Simulation summary

Th$_{2}$S$_{3}$ [Pnma] | PBEsol | net moment 0.00 μB per atom